DFT results

## NaAgB2S4 (I422), constrained to the NaAgB2Se4 lattice
DFT-PBEsol results
theoretical VBM–CBM gap: 1.0 eV

## wurtzite AlN (P63mc), on the lattice of GaN
DFT-r2SCAN results
theoretical VBM–CBM gap: 4.2 eV
observed: unstrained AlN (2H, P63mc): band gap 6.2 eV (300 K)

## titanium dioxide (P6_222)
DFT-HSE06 results
theoretical VBM–CBM gap: 5.1 eV
observed: TiO2 (phase not stated): band gap 3.05 eV (above 800 K)

## Ca3SO6 (P2_1/m), constrained to the Pb3SO6 lattice
HSE06@PBE results
theoretical VBM–CBM gap: 4.0 eV